dual cation-doped m-ZrO2 (P21/c) with La on 3.12% and Al on 3.12% of cation sites and charge-compensating vacancies on 1.56% of O sites, zero external stress, random alloy modelled by one Zr30LaAlO63 SQS by HSE06 on r2SCAN+rVV10 geometries (remark: not checked against measurements) → ΔE_HOMO relative to the polar Pca2_1 phase, aligned at the anions 0.04 eV, ΔE_CBM vs polar Pca21 phase (anion alignment) -0.10 eV
antipolar orthorhombic (Pbca) ZrO2 with Sc on 12.5% of the cation sites and Nb on 12.5% of the cation sites, stress-free, one quasi-random Zr24Sc4Nb4O64 cell by HSE06 on r2SCAN+rVV10 geometries (remark: not checked against measurements) → ΔE_HOMO relative to the polar Pca2_1 phase, aligned at the anions -0.09 eV, ΔE_CBM vs polar Pca21 phase (anion alignment) -0.12 eV
antipolar Pbca Hf0.5Zr0.5O2 co-doped with 3.12% Y and 3.12% Sc on the cation sublattice and charge-compensated by 1.56% vacancies on the O sublattice, zero external stress, random alloy modelled by one Hf15Zr15YScO63 SQS by HSE06 on r2SCAN+rVV10 geometries (remark: not checked against measurements) → ΔE_HOMO relative to the polar Pca2_1 phase, aligned at the anions -0.11 eV, ΔE_CBM vs polar Pca21 phase (anion alignment) -0.01 eV
non-polar orthorhombic (Pbcn) HfO2 with Y on 6.25% of the cation sites, compensating vacancies on 1.56% of the O sites and uncompensated vacancies on 1.56% of the O sites, zero external stress, random alloy modelled by one Hf30Y2O62 SQS by HSE06 on r2SCAN+rVV10 geometries (remark: not checked against measurements; an electronic state is unsure) → ΔE_HOMO relative to the polar Pca2_1 phase, aligned at the anions -0.25 eV, ΔE_CBM vs polar Pca21 phase (anion alignment) -0.42 eV
Mn-doped tetragonal (P42/nmc) ZrO2 with Mn on 6.25% of cation sites and compensating vacancies on 3.12% of O sites, zero external stress, random alloy modelled by one Zr30Mn2O62 SQS by HSE06 on r2SCAN+rVV10 geometries (remark: not checked against measurements) → ΔE_HOMO relative to the polar Pca2_1 phase, aligned at the anions 0.00 eV, ΔE_CBM vs polar Pca21 phase (anion alignment) 0.48 eV
antipolar Pbca phase of ZrO2 with B substituted on 6.25% of the cation sites and 1.56% of the O sites vacant for charge compensation, zero external stress, random alloy modelled by one Zr30B2O63 SQS by HSE06 on r2SCAN+rVV10 geometries (remark: not checked against measurements) → ΔE_HOMO relative to the polar Pca2_1 phase, aligned at the anions 0.02 eV, ΔE_CBM vs polar Pca21 phase (anion alignment) -0.13 eV
monoclinic (P21/c) ZrO2 with Ga on 3.12% of the cation sites, Sc on 3.12% of the cation sites and compensating vacancies on 1.56% of the O sites, stress-free, one quasi-random Zr30GaScO63 cell by HSE06 on r2SCAN+rVV10 geometries (remark: not checked against measurements) → ΔE_HOMO relative to the polar Pca2_1 phase, aligned at the anions -0.01 eV, ΔE_CBM vs polar Pca21 phase (anion alignment) 0.09 eV
titanium-doped HfO2, antipolar orthorhombic phase (Pbca), dopant concentration 25% of cation sites, zero external stress, random alloy modelled by one Hf24Ti8O64 SQS by HSE06 on r2SCAN+rVV10 geometries (remark: not checked against measurements) → ΔE_HOMO relative to the polar Pca2_1 phase, aligned at the anions -0.09 eV, ΔE_CBM vs polar Pca21 phase (anion alignment) -0.17 eV
orthorhombic HfO2 (Pbcn, nonpolar) doped with 12.5 cation% V and 6.25 anion% N, zero external stress, random alloy modelled by one Hf28V4O60N4 SQS by HSE06 on r2SCAN+rVV10 geometries (remark: not checked against measurements) → ΔE_HOMO relative to the polar Pca2_1 phase, aligned at the anions -0.15 eV, ΔE_CBM vs polar Pca21 phase (anion alignment) -0.12 eV
dual cation-doped m-HfO2 (P21/c) with La on 6.25% and Ce on 3.12% of cation sites and charge-compensating vacancies on 1.56% of O sites, zero external stress, random alloy modelled by one Hf29La2CeO63 SQS by HSE06 on r2SCAN+rVV10 geometries (remark: not checked against measurements) → ΔE_HOMO relative to the polar Pca2_1 phase, aligned at the anions 0.02 eV, ΔE_CBM vs polar Pca21 phase (anion alignment) -0.37 eV
antipolar o-Hf0.5Zr0.5O2 (Pbca) doped with 12.5 cat.% Al and with F on 6.25% of the anion sites, zero external stress, random alloy modelled by one Hf14Zr14Al4O60F4 SQS by HSE06 on r2SCAN+rVV10 geometries (remark: not checked against measurements; a more distorted form of the stress-free polar phase is lower) → ΔE_HOMO relative to the polar Pca2_1 phase, aligned at the anions 0.10 eV, ΔE_CBM vs polar Pca21 phase (anion alignment) -0.08 eV
P21/c monoclinic phase of ZrO2 with In dopants at 6.25% of cation sites and charge-neutralizing O vacancies at 1.56% of sites, zero external stress, random alloy modelled by one Zr30In2O63 SQS by HSE06 on r2SCAN+rVV10 geometries (remark: not checked against measurements) → ΔE_HOMO relative to the polar Pca2_1 phase, aligned at the anions 0.00 eV, ΔE_CBM vs polar Pca21 phase (anion alignment) -0.07 eV
lanthanum and tantalum co-doped tetragonal-phase ZrO2 (P42/nmc), at 12.5% and 12.5% of cation sites, respectively, zero external stress, random alloy modelled by one Zr24La4Ta4O64 SQS by HSE06 on r2SCAN+rVV10 geometries (remark: not checked against measurements; the polar phase is strongly distorted) → ΔE_HOMO relative to the polar Pca2_1 phase, aligned at the anions -0.05 eV, ΔE_CBM vs polar Pca21 phase (anion alignment) 0.06 eV
antipolar Pbca phase of HfO2 with Sm substituted on 12.5% of the cation sites and 3.12% of the O sites vacant for charge compensation, zero external stress, random alloy modelled by one Hf28Sm4O62 SQS by HSE06 on r2SCAN+rVV10 geometries (remark: not checked against measurements; 4f levels left out) → ΔE_HOMO relative to the polar Pca2_1 phase, aligned at the anions -0.03 eV, ΔE_CBM vs polar Pca21 phase (anion alignment) 0.29 eV
monoclinic (P21/c) ZrO2 with Sc on 18.8% of the cation sites and compensating vacancies on 4.69% of the O sites, stress-free, one quasi-random Zr26Sc6O61 cell by HSE06 on r2SCAN+rVV10 geometries (remark: not checked against measurements; a more distorted form of the stress-free polar phase is lower) → ΔE_HOMO relative to the polar Pca2_1 phase, aligned at the anions -0.07 eV, ΔE_CBM vs polar Pca21 phase (anion alignment) 0.21 eV
Pbca-phase Hf0.5Zr0.5O2:Sn (Sn on 6.25% of cation sites) containing uncompensated vacancies on 3.12% of O sites, zero external stress, random alloy modelled by one Hf15Zr15Sn2O62 SQS by HSE06 on r2SCAN+rVV10 geometries (remark: not checked against measurements) → ΔE_HOMO relative to the polar Pca2_1 phase, aligned at the anions -0.04 eV, ΔE_CBM vs polar Pca21 phase (anion alignment) 0.07 eV
antipolar o-Hf0.5Zr0.5O2 (Pbca) doped with 6.25 cat.% Nb and with N on 3.12% of the anion sites, zero external stress, random alloy modelled by one Hf15Zr15Nb2O62N2 SQS by HSE06 on r2SCAN+rVV10 geometries (remark: not checked against measurements) → ΔE_HOMO relative to the polar Pca2_1 phase, aligned at the anions -0.12 eV, ΔE_CBM vs polar Pca21 phase (anion alignment) -0.17 eV
P21/c monoclinic phase of Hf0.5Zr0.5O2 with Sb dopants at 12.5% of cation sites and charge-neutralizing O vacancies at 3.12% of sites, zero external stress, random alloy modelled by one Hf14Zr14Sb4O62 SQS by HSE06 on r2SCAN+rVV10 geometries (remark: not checked against measurements) → ΔE_HOMO relative to the polar Pca2_1 phase, aligned at the anions 0.16 eV, ΔE_CBM vs polar Pca21 phase (anion alignment) -0.21 eV
orthorhombic antipolar HfO2 (space group No. 61, Pbca) containing scandium on 6.25% and tantalum on 6.25% of its cation sites, zero external stress, random alloy modelled by one Hf28Sc2Ta2O64 SQS by HSE06 on r2SCAN+rVV10 geometries (remark: not checked against measurements) → ΔE_HOMO relative to the polar Pca2_1 phase, aligned at the anions -0.13 eV, ΔE_CBM vs polar Pca21 phase (anion alignment) -0.12 eV
antipolar orthorhombic (Pbca) Hf0.5Zr0.5O2 with Gd on 12.5% of the cation sites, Ce on 6.25% of the cation sites and compensating vacancies on 3.12% of the O sites, stress-free, one quasi-random Hf13Zr13Gd4Ce2O62 cell by HSE06 on r2SCAN+rVV10 geometries (remark: not checked against measurements; the polar phase is strongly distorted; a more distorted form of the stress-free polar phase is lower; the antipolar phase is strongly distorted; 4f levels left out) → ΔE_HOMO relative to the polar Pca2_1 phase, aligned at the anions -0.03 eV, ΔE_CBM vs polar Pca21 phase (anion alignment) -0.40 eV
Hf0.5Zr0.5O2, tetragonal, S.G. P42/nmc, 18.8% of cation sites occupied by Sn, zero external stress, random alloy modelled by one Hf13Zr13Sn6O64 SQS by HSE06 on r2SCAN+rVV10 geometries (remark: not checked against measurements) → ΔE_HOMO relative to the polar Pca2_1 phase, aligned at the anions -0.10 eV, ΔE_CBM vs polar Pca21 phase (anion alignment) 0.20 eV
gallium and tantalum co-doped tetragonal-phase ZrO2 (P42/nmc), at 12.5% and 12.5% of cation sites, respectively, zero external stress, random alloy modelled by one Zr24Ga4Ta4O64 SQS by HSE06 on r2SCAN+rVV10 geometries (remark: not checked against measurements) → ΔE_HOMO relative to the polar Pca2_1 phase, aligned at the anions -0.13 eV, ΔE_CBM vs polar Pca21 phase (anion alignment) -0.02 eV
P21/c monoclinic phase of Hf0.5Zr0.5O2 with Sr dopants at 6.25% of cation sites and charge-neutralizing O vacancies at 3.12% of sites, zero external stress, random alloy modelled by one Hf15Zr15Sr2O62 SQS by HSE06 on r2SCAN+rVV10 geometries (remark: not checked against measurements) → ΔE_HOMO relative to the polar Pca2_1 phase, aligned at the anions 0.00 eV, ΔE_CBM vs polar Pca21 phase (anion alignment) 0.20 eV
carbon-doped Hf0.5Zr0.5O2, antipolar orthorhombic phase (Pbca), dopant concentration 3.12% of cation sites, zero external stress, random alloy modelled by one Zr16Hf15CO64 SQS by HSE06 on r2SCAN+rVV10 geometries (remark: not checked against measurements) → ΔE_HOMO relative to the polar Pca2_1 phase, aligned at the anions 0.02 eV, ΔE_CBM vs polar Pca21 phase (anion alignment) -0.10 eV
non-polar orthorhombic (Pbcn) HfO2 with Sc on 6.25% of the cation sites, compensating vacancies on 1.56% of the O sites and uncompensated vacancies on 3.12% of the O sites, zero external stress, random alloy modelled by one Hf30Sc2O61 SQS by HSE06 on r2SCAN+rVV10 geometries (remark: not checked against measurements) → ΔE_HOMO relative to the polar Pca2_1 phase, aligned at the anions -0.11 eV, ΔE_CBM vs polar Pca21 phase (anion alignment) -0.17 eV
monoclinic (P21/c) Hf0.5Zr0.5O2 with La on 12.5% of the cation sites, Ti on 6.25% of the cation sites and compensating vacancies on 3.12% of the O sites, stress-free, one quasi-random Hf13Zr13La4Ti2O62 cell by HSE06 on r2SCAN+rVV10 geometries (remark: not checked against measurements) → ΔE_HOMO relative to the polar Pca2_1 phase, aligned at the anions 0.14 eV, ΔE_CBM vs polar Pca21 phase (anion alignment) 0.28 eV
monoclinic (P21/c) HfO2 with Lu on 3.12% of the cation sites and Ta on 3.12% of the cation sites, stress-free, one quasi-random Hf30LuTaO64 cell by HSE06 on r2SCAN+rVV10 geometries (remark: not checked against measurements) → ΔE_HOMO relative to the polar Pca2_1 phase, aligned at the anions 0.03 eV, ΔE_CBM vs polar Pca21 phase (anion alignment) -0.07 eV
m-phase HfO2 (P21/c) with a titanium content of 6.25% of all cations, zero external stress, random alloy modelled by one Hf30Ti2O64 SQS by HSE06 on r2SCAN+rVV10 geometries (remark: not checked against measurements) → ΔE_HOMO relative to the polar Pca2_1 phase, aligned at the anions 0.05 eV, ΔE_CBM vs polar Pca21 phase (anion alignment) -0.01 eV
tetragonal (P42/nmc) Hf0.5Zr0.5O2 with Dy on 6.25% of the cation sites and compensating vacancies on 1.56% of the O sites, stress-free, one quasi-random Hf15Zr15Dy2O63 cell by HSE06 on r2SCAN+rVV10 geometries (remark: not checked against measurements; 4f levels left out) → ΔE_HOMO relative to the polar Pca2_1 phase, aligned at the anions -0.10 eV, ΔE_CBM vs polar Pca21 phase (anion alignment) 0.82 eV
non-polar orthorhombic (Pbcn) HfO2 with Zr on 75% of the cation sites, with the dopants filling adjacent cation planes in turn, normal to the polar phase's b axis, Zr24Hf8O64 supercell, cell shape and volume relaxed to zero stress by HSE06 on r2SCAN+rVV10 geometries (remark: not checked against measurements) → ΔE_HOMO relative to the polar Pca2_1 phase, aligned at the anions -0.40 eV, ΔE_CBM vs polar Pca21 phase (anion alignment) 0.23 eV
vacancy-compensated Pbcn-HfO2 containing 3.12 at.% La and 3.12 at.% Gd on a cation basis with 1.56% of its O sites empty, zero external stress, random alloy modelled by one Hf30LaGdO63 SQS by HSE06 on r2SCAN+rVV10 geometries (remark: not checked against measurements; 4f levels left out) → ΔE_HOMO relative to the polar Pca2_1 phase, aligned at the anions -0.27 eV, ΔE_CBM vs polar Pca21 phase (anion alignment) -0.25 eV
antipolar Pbca Hf0.5Zr0.5O2 co-doped with 6.25% Gd and 3.12% Ge on the cation sublattice and charge-compensated by 1.56% vacancies on the O sublattice, zero external stress, random alloy modelled by one Zr15Hf14Gd2GeO63 SQS by HSE06 on r2SCAN+rVV10 geometries (remark: not checked against measurements; 4f levels left out) → ΔE_HOMO relative to the polar Pca2_1 phase, aligned at the anions -0.14 eV, ΔE_CBM vs polar Pca21 phase (anion alignment) -0.03 eV